Computed values

| Compound | Functional | Remark | Work function [eV] |
|---|---|---|---|
| epitaxial Co monolayer with the in-plane lattice constant of its Cu(100) substrate | RPBE | the added element's arrangement is assumed | 4.54 |